With HSE06, we obtain for MgAuCl3 (space group #62) a calculated least direct gap of 4.07 eV.